Within r²SCAN, an In atom (bonded to 5 O; 2.63 Å from the defect) at an O vacancy (charge +2; the missing O was bonded to 1 In, 1 Ga and 2 Zn; nearest metals Zn at 1.9 Å, Ga at 2.4 Å, Zn at 2.5 Å, In at 2.6 Å and Ga at 3.4 Å) in InGaZnO₄ in the amorphous state (remark: such values missed their lab check, which had only other elements; a learned potential made the glass; includes a lasting rearrangement of the glass) is found to have a quadrupole coupling C_Q of ¹¹⁵In of -380 MHz and a field-gradient asymmetry η of 0.27.